{"formula": "InGaZnO4 (amorphous, low density, 5.24 g/cm³)", "case": "Zn atom (bonded to 4 O; 3.43 Å from the defect) at an O vacancy holding two H (charge 0; as two H on metals; the missing O was bonded to 2 Ga and 1 Zn; nearest metals Ga at 1.7 Å, Ga at 1.9 Å, Zn at 3.4 Å, In at 3.9 Å and Ga at 4.1 Å)", "xc": "LAK on r2SCAN geometries", "remark": "such values missed their lab check; a learned potential made the glass", "nuclear quadrupole coupling constant C_Q of ⁶⁷Zn [MHz]": 28.8}
{"formula": "bare Ru(0001)", "case": "reaction Hf(NEtMe)4 → C12H31HfN4* + H* (by C-H scission; Hf(NEtMe)4 = tetrakis(ethylmethylamido)hafnium) at a full inhibitor layer of pyridine (bound by pyridine → pyridine*; 2.5 per nm²), less one molecule per cell,, 1.57 nm² cell", "xc": "r2SCAN+rVV10", "interatomic distance between the reacting carbon and hydrogen atoms at the transition state [Å]": 1.64, "interatomic distance between the reacting hydrogen and ruthenium atoms at the transition state [Å]": 1.70, "interatomic distance between the reacting carbon and ruthenium atoms at the transition state [Å]": 2.48}
{"formula": "SiHN(CH3)2 adsorbed on CoSi2(110) exposing both Co and Si atoms", "xc": "optB88-vdW//rev-vdW-DF2", "remark": "the same calculation in rev-vdW-DF2 missed its lab check", "formation energy w.r.t. CH4(g) + NH3(g) + SiH4(g) + H2(g) [eV]": 0.48}
{"formula": "monoclinic HfO2", "case": "silicon on the hafnium site complexed with interstitial fluorine, energetically preferred configuration in each charge state", "xc": "r²SCAN", "remark": "not checked against measurements", "algebraically smallest eigenvalue of Pij, the elastic dipole tensor, in the -1 charge state with EF at the valence-band edge (positive if the crystal expands) [eV]": 14.2, "intermediate principal value of the elastic dipole tensor (positive = expansive) for charge state -1, Fermi level at the VBM [eV]": 21.0, "highest principal component of the elastic dipole tensor, P_max (charge state -1, Fermi level at the valence band maximum, positive for expansion of the host) [eV]": 21.9}
{"formula": "clean TiN(100) surface", "case": "reaction [C2H5O]* + Hf(NMe2)4 → NMe2* + [C2H5O]Hf(NMe2)3 (Hf(NMe2)4 = tetrakis(dimethylamido)hafnium) at a full inhibitor layer of ethanol (bound by EtOH → C2H5O* + ½ H2; 6.7 per nm²), surface cell area 1.78 nm², p = 10 Pa", "xc": "transition-state theory on optB88-vdW//r2SCAN+rVV10", "remark": "not checked against measurements; from a constrained structure, not a true saddle; with estimated vibrations", "Ea(from adsorbed state, 250 °C) in the Arrhenius rate law [eV]": 4.31, "decadic logarithm of the rate coefficient in s⁻¹ for reaction out of the adsorbed state at 250 °C": -33.8, "log10 of the reaction probability per impingement at T = 250 °C": -46.7}
{"formula": "the reaction Ir(cod)(Cp)* → Ir(Cp)* + cod* on Ir(111)", "case": "cod: 1,5-cyclooctadiene", "xc": "r2SCAN+rVV10//rev-vdW-DF2", "remark": "this method puts whole depositions too far uphill", "reaction energy for separately adsorbed reactants and products [eV]": -2.41}
{"formula": "oxygen vacancy (V_O) in the vicinity of the Al2O3/Al0.25Ga0.75N(0001) interface", "case": "4.7 Å inside the a-Al2O3 layer, measured from interface 2 with the N-face (000-1) of Al0.25Ga0.75N, site bonded to 3 Al atoms", "xc": "r²SCAN", "remark": "one site in one model; the same calculation in HSE06 missed its lab check", "trap energy ET − EV for the +1/0 transition, with respect to the Al0.25Ga0.75N valence band [eV]": 2.50}
{"formula": "alpha-Al2O3", "sg": "R-3c", "case": "carbon on the oxygen site complexed with interstitial hydrogen, charge +1, C1 symmetry, local vibrational mode: the 3rd highest of 3, a bend or wag of H across its bond to C", "xc": "r²SCAN", "harmonic vibrational frequency [cm^-1]": 1103, "harmonic wavenumber ν̃ with the defect's carbon-12 atom replaced by carbon-13 [cm^-1]": 1101, "harmonic wavenumber after ¹⁶O → ¹⁸O isotopic substitution of one oxygen atom 1.71 Å from the defect's carbon [cm^-1]": 1101}
{"formula": "4H-SiC", "case": "fluorine on the carbon site, 4H polytype, hexagonal (h) C site, neutral, 1 unpaired electron, F relaxed off the site, 1e20 defects/cm³, averaged over directions", "xc": "r2SCAN + T-matrix and Boltzmann transport", "remark": "this method missed its lab check; leaves out scattering by the defect's spin or reorientation; may not be converged in the phonon mesh; rough, as a distortion around the defect is nearly unstable", "lattice thermal conductivity at 300 K with defect scattering from the mass difference only [W/(m·K)]": 416, "lattice thermal conductivity κL at 300 K including only the force-constant perturbation of the defect [W/(m·K)]": 159}
{"formula": "single adatom of Cu on Mo(110) with one quarter of its top-layer sites taken by Ge", "xc": "r2SCAN+rVV10", "remark": "the added element's arrangement is assumed", "ΔE for adatom–surface atom exchange [eV]": -0.086}
{"formula": "H-passivated Si(001)-(2×1) with +3.0% biaxial in-plane strain", "case": "reaction PH3(g) + H* → PH2* + H2(g) (exchange with a surface group; the two bonds swap partners) at a surface Si atom, 2.51 nm² supercell", "xc": "transition-state theory on r2SCAN+rVV10", "remark": "not checked against measurements", "log10 of the rate in s⁻¹ per unoccupied site for gas-phase reactant at 1 Torr crossing the barrier at 400 °C": -11.3, "log10 of the rate in s⁻¹ per unoccupied site for gas-phase reactant at 1 Torr crossing the barrier at 600 °C": -7.9, "log10 of the rate in s⁻¹ per unoccupied site for gas-phase reactant at 1 Torr crossing the barrier at 800 °C": -5.8, "log10 of the rate in s⁻¹ per unoccupied site for gas-phase reactant at 1 Torr crossing the barrier at 1000 °C": -4.3, "log₁₀ of the first-order rate constant for reaction from the adsorbed state, in s⁻¹, at 400 °C": -3.4}
{"formula": "the second transition state in the aqueous cleavage of the Si-O bond of Si(CH3)2(CH2OC(O)(C(CH3)(=CH2)))-OCH2CH3 by acid hydrolysis with H3O⁺", "case": "3 further explicit waters, etchant at 1 mol/L, associative path; at this point: Si-O breaks and H transfer", "xc": "B3LYP-D4/C-PCM", "length of the Si–O bond to the leaving group [Å]": 2.659, "imaginary frequency magnitude [cm^-1]": 440}
{"formula": "TiO2 crystallized in the anatase phase", "case": "orthorhombic Imma film, (100) orientation, biaxial strain of -0.5%", "xc": "r2SCAN+rVV10", "remark": "not checked against measurements", "E(strained) − E(stress-free) [meV per formula unit]": 1.6, "mean biaxial stress (negative if compressive) [GPa]": -1.6}
{"formula": "gaseous RhS2⁺", "case": "triplet, rearranged, cation of: rhodium disulfide", "xc": "ωB97M-V//ωB97X-D3(BJ)", "remark": "the singlet is spin-contaminated, so the true gap is probably about twice this; a ground state's spin is unsure", "electronic energy difference (singlet minus triplet) [eV]": 0.01}
{"formula": "Co–Sn pair (neutral atoms, isolated)", "case": "lowest state identified, atoms colliding head-on, vs. initial relative kinetic energy", "xc": "scalar-relativistic MP2", "remark": "not checked against measurements; far from CCSD(T), as second order isn't enough", "minimum internuclear distance at a collision energy of 10 eV [Å]": 1.525, "minimum internuclear distance at a collision energy of 30 eV [Å]": 1.332}
{"formula": "SiO2 glass", "case": "reaction Si-O + HF → Si-F + H-O of one molecule with one Si-O bond, one typical bond, r = 1.63 Å, θ(Si–O–Si) = 126°, nearest neighbors of attacked Si: 4 O, of leaving O: 2 Si", "xc": "r2SCAN+rVV10", "remark": "this method missed its lab check on reaction energies; a learned potential made the glass", "ΔGr (T = 25 °C, pi = 1 bar for every gas) [eV]": 0.72, "ΔGr (T = 400 °C, pi = 1 bar for every gas) [eV]": 1.29, "ΔGr (T = 900 °C, pi = 1 bar for every gas) [eV]": 2.01}
{"formula": "WS2", "case": "recoiling S atom, 2H polytype, bonded to 3 W, 150-atom cell at 0 K, at r2SCAN+rVV10's lattice, kicked about 3° off the line of one of its bonds, towards that neighbour, 3° from pointing at a bonded neighbour, 47° from the c axis, on a line that passes 0.1 Å from the W atom 2.4 Å ahead", "xc": "r2SCAN molecular dynamics", "maximum PKA displacement at a recoil energy of 6.91 eV [Å]": 1.13, "maximum PKA displacement at a recoil energy of 9.95 eV [Å]": 1.55, "maximum PKA displacement at a recoil energy of 14.3 eV [Å]": 2.30, "maximum PKA displacement at a recoil energy of 15.7 eV [Å]": 2.58, "maximum PKA displacement at a recoil energy of 17.2 eV [Å]": 6.18}
{"formula": "inward diffusion of O at the Al/Sc-terminated Al3Sc(111) surface", "case": "the most weakly bound atom of an adsorbed layer of 10.3 O atoms/nm² (9 per cell), with the others left on the surface, from its most stable site up to 2.15 Å deep to that 2.15 to 4.3 Å deep", "xc": "BEEF-vdW + harmonic transition-state theory on rescaled rev-vdW-DF2 geometries and vibrations", "remark": "not checked against measurements; the layer reconstructs the surface, and other reconstructions may be lower", "log₁₀ rate constant (s⁻¹) at 200 °C": -7.1, "log₁₀ rate constant (s⁻¹) at 300 °C": -3.6, "log₁₀ rate constant (s⁻¹) at 400 °C": -1.1}
{"formula": "Cu", "sg": "Fm-3m", "case": "under a constant hydrostatic pressure of 8 GPa, in shear on (111) along [11-2], other stresses relaxed, stress and strain counted from the hydrostatic state", "xc": "r²SCAN", "length of the most stretched Cu–Cu bond at 0% shear strain [Å]": 2.490, "length of the most stretched Cu–Cu bond at 1.4% shear strain [Å]": 2.504, "length of the most stretched Cu–Cu bond at 3.5% shear strain [Å]": 2.526, "length of the most stretched Cu–Cu bond at 7% shear strain [Å]": 2.563, "length of the most stretched Cu–Cu bond at 10.5% shear strain [Å]": 2.600, "length of the most stretched Cu–Cu bond at 11.4% shear strain [Å]": 2.609}
{"formula": "amorphous In-Ga-Zn-O (In:Ga:Zn = 4:2:3)", "case": "O atom (bonded to 1 In, 1 Ga and 1 Zn; to 1 In, 1 Ga and 2 Zn without the defect; 3.20 Å from the defect) at an O vacancy holding one H (charge -1; as H on metal; the missing O was bonded to 1 In, 1 Ga and 2 Zn; nearest metals Zn at 1.6 Å, In at 2.0 Å, In at 2.2 Å, Zn at 2.3 Å and Ga at 3.0 Å)", "xc": "r²SCAN", "remark": "not checked against measurements; a learned potential made the glass; it may ionize in a larger cell; metals trap two of the electrons, and in HSE06 such forms are almost never as stable as charge +1; without the cell's charged background, about 0.2 eV higher per unit of positive charge; with the core hole its sign may differ", "initial-state O 1s core-level binding energy shift relative to the O average in the defect-free film [eV]": -0.51, "initial-state ΔBE(O 1s) vs. the same atom without the defect [eV]": -0.40}
{"formula": "amorphous In-Ga-Zn oxide (In:Ga:Zn = 10:1:1)", "case": "In atom (bonded to 5 O and 1 H; to 6 O without the defect; 2.14 Å from the defect) at an O vacancy holding one H (charge -1; as H on metal; the missing O was bonded to 4 In; nearest metals In at 2.2 Å, In at 2.2 Å, In at 2.2 Å, In at 2.3 Å and In at 3.6 Å)", "xc": "r²SCAN", "remark": "not checked against measurements; a learned potential made the glass; it may ionize in a larger cell; metals trap two of the electrons, and in HSE06 such forms are almost never as stable as charge +1; without the cell's charged background, about 0.2 eV higher per unit of positive charge; with the core hole its sign may differ", "initial-state In 1s core-level binding energy shift relative to the In average in the defect-free film [eV]": 0.19, "initial-state ΔBE(In 1s) vs. the same atom without the defect [eV]": 0.25}
{"formula": "gas-phase reaction e + WFCl4 → WFCl3 + Cl⁺ + 2e", "xc": "B2GP-PLYP-D3(BJ)//ωB97X-D3(BJ)", "remark": "not checked against measurements", "thermochemical threshold at 0 K [eV]": 16.04}
{"formula": "Al2SiO5 glass", "case": "reaction Si-O + H2O → Si-OH + H-O of one molecule with one Si-O bond, at one 1.61 Å bond of the attacked SiO4 unit, selected for low transition-state energy, the leaving O bridging 1 Si and 1 Al at an angle of 122°", "xc": "r2SCAN on r2SCAN+rVV10 geometries", "remark": "barely checked against measurements; a learned potential made the glass; other bonds change too; probably about 0.2 eV too low, to judge by coupled cluster on molecules; the search is unsure in glasses with a metal; includes the molecule's move from another atom, where it may react more easily; the attacked bond doesn't fully break", "E_act with respect to the molecule's most favorable state next to the bond [eV]": 0.31}
{"formula": "AlN(10-10) with one NH2 on each surface Al atom and one H on each surface N atom", "case": "surface N atom (bonded to 3 Al, and to Al of the adsorbate; 1.6 Å below the adsorbate-free surface's top heavy atom) beside the adsorbed product of the step N-H* + N-AlMe2* → (N)2AlMe* + CH4 (earlier: AlMe3 monomer binds at N-H and loses Me as CH4), adsorbate coverage of 1.08 per nm²", "xc": "PBEsol ΔSCF on r2SCAN+rVV10 geometries", "remark": "its lab check passed, but had no case like this; the product may have lower forms", "BE(N 1s) relative to E_vac of the surface prior to adsorption (single-line experimental calibration) [eV]": 401.06, "XPS chemical shift of N 1s from the substrate component [eV]": 0.12}
{"formula": "aqueous-phase reaction between H2O and SiH(GeH3)(SiH3)2 forming Si(OH)(GeH3)(SiH3)2 and H2", "case": "undissociated species, c = 1 mol/L, pure H2O as implicit solvent only", "xc": "ωB97M-V/C-PCM//B3LYP-D4", "remark": "checked against only a few measurements", "ΔG_rxn at 25 °C [kJ/mol]": -43.1}
{"formula": "(110) surface of tungsten carrying 3.5 Cl per nm² on the terrace", "case": "etch step *WOCl + *Cl → WOCl2(g) (the W is an adatom, and takes Cl from the terrace), 1.13 nm² supercell", "xc": "rev-vdW-DF2//r2SCAN+rVV10", "remark": "not checked against measurements", "forward activation energy [eV]": 1.08, "reverse barrier from an intermediate [eV]": 0.02}
{"formula": "Zn5Ca", "sg": "P6/mmm", "case": "orientation-averaged, single crystal, diffuse surface scattering (p = 0)", "xc": "r2SCAN + a Boltzmann size-effect model", "remark": "not checked against measurements; its bulk resistivity comes from a calculation that missed its lab check", "resistivity of a 5 nm wide square wire at 295 K [μΩ-cm]": 37.7, "resistivity of a 10 nm wide square wire at 295 K [μΩ-cm]": 24.8, "resistivity of a 20 nm wide square wire at 295 K [μΩ-cm]": 18.4, "resistivity of a 50 nm wide square wire at 295 K [μΩ-cm]": 14.7}
{"formula": "the 180° domain wall on (31-40) in wurtzite CdS", "case": "an IDB* with a kink every 3½ cells, whose step moves those kinks, at +3% biaxial strain across the polar axis", "xc": "PBEsol", "remark": "not checked against measurements", "domain wall formation energy per unit area [mJ/m²]": 88.2, "domain-wall sideways-motion barrier per unit area (entire wall advancing one step) [mJ/m²]": 35.1, "polarisation difference between the two domains separated by the wall [μC cm⁻²]": 96.1}
{"formula": "Al(acac)Cl* dissociation to AlCl* and acac* on Al/Ir-terminated IrAl(110)", "case": "acac: acetylacetonate", "xc": "r2SCAN+rVV10//rev-vdW-DF2", "remark": "this method puts whole depositions too far uphill", "reaction energy for separately adsorbed reactants and products [eV]": 0.94}
{"formula": "SiCl + rearranged SiH3O⁺ + 2e⁻ channel in the electron ionization of gas-phase SiCl(OSiH3)", "xc": "PBE0-D3(BJ)//ωB97X-D3(BJ)", "remark": "not checked against measurements", "thermochemical threshold at 0 K [eV]": 11.54}
{"formula": "Langmuir–Hinshelwood step Si3H8* + F* → SiH3SiH2SiH2* + HF* on the Si termination of RhSi(011) (structure type MnP, lattice constants b < a < c)", "xc": "harmonic transition-state theory on optB88-vdW//rev-vdW-DF2", "remark": "the same calculation in rev-vdW-DF2 missed its lab check on barriers; only an estimate, as no saddle converged", "log10 k_fwd (s⁻¹ per site, unit coverages) at 200 °C": -2.3, "log10 k_fwd (s⁻¹ per site, unit coverages) at 300 °C": 0.6, "log10 k_fwd (s⁻¹ per site, unit coverages) at 400 °C": 2.5, "log10 of the site-normalized backward rate constant in s⁻¹ at unit coverages, 300 °C": 4.3}
{"formula": "reaction Rh(acac)(CO)2* → Rh(CO)2* + acac* on Rh(111) precovered with 10.2 H per nm²", "case": "1.57 nm² cell, acac: acetylacetonate", "xc": "harmonic transition-state theory on rev-vdW-DF2", "remark": "this method missed its lab check on clean surfaces' barriers; the barrier may be too high, as the path starts above the reactants' lowest state; may be too fast, as any rise to the separated fragments isn't counted", "log₁₀ of the forward rate constant kf (s⁻¹) at 200 °C": -1.0, "log₁₀ of the forward rate constant kf (s⁻¹) at 300 °C": 1.5, "log₁₀ of the forward rate constant kf (s⁻¹) at 400 °C": 3.2, "log10(sr) at 300 °C, with sr the reactive sticking coefficient without blocking by the layer": 0.0}